Computed values

Compound & Space group & Case & Functional & Remark & Result \\
\hline
α-quartz GeO2 & P3121 & interstitial C & HSE06 & a further charge may be stable; a lower state may be missing; this method missed its lab check & most positive thermodynamically stable charge state 4 e; lowest stable net charge 0.00 e \\
zinc-blende ZnSe & - & P-on-Zn substitution & r²SCAN with HSE06 band edges & a charge may not be stable & most positive thermodynamically stable charge state 3 e \\
ScAl7N8 & Cm & C on Sc's site, an ordered alloy & HSE06 & a further charge may be stable; this method missed its lab check & most positive thermodynamically stable charge state 1 e; lowest stable net charge -1 e \\
α-Ga2O3 & - & Fe-on-Ga substitution & DD-RSH-CAM & the carriers may be the host's own; a charge may not be stable; a further charge may be stable; this method missed its lab check & most positive thermodynamically stable charge state 3 e \\
α-GeTe & - & La-on-Ge substitution & HSE06 & a further charge may be stable; this method missed its lab check & most positive thermodynamically stable charge state 1 e; lowest stable net charge 0.00 e \\
4H-SiC & No. 186 & F-on-C substitution, substitutional site 2b, coordination number 4 with Si ligands, mean bond length at the site 1.88 Å & r²SCAN with HSE06 band edges & - & most positive thermodynamically stable charge state 3 e \\
zinc-blende ZnTe & - & I-on-Te substitution & HSE06 & this method missed its lab check & most positive thermodynamically stable charge state 1 e; lowest stable net charge -1 e \\
B-Ta2O5 & - & K interstitial & r²SCAN with HSE06 band edges & a lower state may be missing & most positive thermodynamically stable charge state 1 e; lowest stable net charge 0.00 e \\
tetragonal ZrO2 & - & S-on-O substitution & DD-RSH-CAM & a further charge may be stable & most positive thermodynamically stable charge state 6 e; lowest stable net charge 0.00 e \\
cubic BP & - & Cr-on-B substitution & HSE06 & this method missed its lab check & most positive thermodynamically stable charge state 1 e; lowest stable net charge -1 e \\
tungstenite (WS2) & No. 194 & Y-on-W substitution & HSE06 & not checked against measurements & most positive thermodynamically stable charge state 0.00 e; lowest stable net charge -2 e \\
zinc-blende InAs & F-43m & interstitial Mo & DD-RSH-CAM & a lower state may be missing; a charge may not be stable; a further charge may be stable; this method missed its lab check & most positive thermodynamically stable charge state 3 e \\